Computed values

r2SCAN+rVV10 predicts that a surface Zn atom (bonded to 3 O, and to P of the adsorbate; 1.6 Å below the adsorbate-free surface's top heavy atom) beside intact adsorbed PH3 on bare amorphous InGaZnO4 (coverage 0.86 per nm²) (remark: one small patch, and a learned potential made the glass) has a length of the shortest zinc–oxygen bond of 1.90 Å, a largest bond length d(Zn–O) of 2.04 Å and an interatomic distance of the Zn-P bond (substrate to adsorbate) of 2.38 Å.

r2SCAN+rVV10 predicts that the band of the antisymmetric deformation of CH3 bonded to Si (6 modes per cell) at the reacting site after the step N-H* + SiMe3(NMe2) → N-SiMe3* + HNMe2 on NH$_{2}$/H-terminated Si(100)-(2×1) (one of each per dimer, all NH$_{2}$ on the same side of the dimer row) (supercell cross-section 1.2 nm²) (remark: the product may have lower forms) has a harmonic wave number of the lowest-energy mode in the band of 1430 cm^-1, a highest harmonic normal-mode frequency within the band of 1454 cm^-1, a ν̃_harm (E ⊥ surface) of 1447 cm^-1 and a harmonic wavenumber for an electric field parallel to the surface of 1440 cm^-1.

LAK predicts that Y$_{3}$Ni$_{6}$Ga$_{2}$ in Im-3m, cubic (after r2SCAN structural relaxation) has an areal ballistic conductance for transport normal to the (001) plane of 0.278 ×10¹⁵ S/m², an areal ballistic conductance for transport normal to the (110) plane of 0.284 ×10¹⁵ S/m² and an areal ballistic conductance for transport normal to the (111) plane of 0.287 ×10¹⁵ S/m².

ωB97M-V//ωB97X-D3(BJ) predicts that CBrI$_{3}$ → CBrI$_{2}$ + I (gas phase) (remark: not checked against measurements) has a BDE at 0 K of 1.56 eV.

RPBE//r2SCAN+rVV10 gives initially unpassivated copper (110) surface with hydrogen adsorbed to an areal density of 11.2 atoms/nm² (0.72 nm^2 surface supercell) (remark: r2SCAN+rVV10 missed its lab check on level shifts) an E$_{vac}$ − E$_{F}$ of 4.99 eV and a ΔΦ relative to the unmodified surface of 0.69 eV.

r2SCAN ΔSCF on r2SCAN+rVV10 geometries gives an O atom (in ClMoO2; bonded to Mo, and to Zn of the surface) of the adsorbed product of the step MoO2Cl2 → MoO2Cl* + Cl* on pristine (10-10)-oriented slab of wurtzite-phase ZnO (at a coverage of 0.75/nm²) (remark: its lab check passed, but had no case like this; the product may have lower forms) an initial-state contribution to the substrate-referenced oxygen 1s binding-energy shift of 0.92 eV.

rev-vdW-DF2 gives H loss from adsorbed MoO(OH)Br$_{2}$ to give MoO$_{2}$Br$_{2}$* and H* on β-Mo$_{2}$N(001) with Mo/N termination (remark: this method puts whole depositions too far uphill) a reaction energy with each species adsorbed separately of -0.79 eV.

PBEsol on rescaled r2SCAN geometries predicts that a substrate-free layer, 0.46 nm thick, parallel to the (112) plane of Al$_{3}$Ti in I4/mmm, tetragonal (D022 structure, 2 atomic layers, 300 K, current along [1-10]) (remark: not checked against measurements; functionals differ widely on its moments) has a conductance per unit width in the ballistic limit (Fermi energy shifted by -0.2 eV) of 4.10 G₀/nm, a conductance per unit width in the ballistic limit (Fermi energy shifted by -0.1 eV) of 2.62 G₀/nm, a conductance per unit width in the ballistic limit (Fermi energy shifted by +0.1 eV) of 2.43 G₀/nm and a conductance per unit width in the ballistic limit (Fermi energy shifted by +0.2 eV) of 2.48 G₀/nm.